First-principles data

Sn2Si3C4Ge (Cm) | DFT (PBE) (remark: doubtful) | density of states within about 0.4 eV of the Fermi level 0.174 states/eV per atom
α-quartz SiO2 (P3121), neutral Si vacancy, 27-atom cell | DFT (PBE) | mean outward shift of the defect site's first shell of neighbours -0.097 Å | largest shift of a host atom 0.463 Å